{"formula": "tetragonal PdCuSn", "sg": "P4/nmm, tetragonal", "xc": "MACE-MPA-0 (machine-learned potential)", "ΔE_f [eV atom⁻¹]": -0.26}